Simulation summary

vdW-DF2 gives Sb substituting for Pb in PbSnSSe (R3m) (1 in 7) a calculated HOMO-LUMO gap of 0.000 eV.